* step HCOOH* + Cl* → HCOO* + HCl* on Mo(110) with a preadsorbed Cl coverage of 8.0 nm⁻², slab cell with a surface area of 1.12 nm²: r²SCAN+rVV10//rev-vdW-DF2 (remark: the same calculation in rev-vdW-DF2 missed its lab check on clean surfaces' barriers; the barrier may be far too high, as the path may not begin at the reactant's lowest pose; the layer rearranges into a higher form than its reference, and a lower one may exist; it binds differently on the clean surface) ΔEa,app (covered − clean), with gas-phase reference states 2.32 eV
* fragmentation of adsorbed Ru(PF3) into one Ru adatom and adsorbed PF3 on Ru(0001) already carrying 5.9 P adatoms per square nanometer, slab cell with a surface area of 1.02 nm²: rev-vdW-DF2 (remark: this method missed its lab check on clean surfaces' barriers; the surface itself rearranges; the barrier may be too low, as DFT didn't follow the whole path; the clean surface's value is doubtful) ΔEa,app (covered − clean), with gas-phase reference states 0.16 eV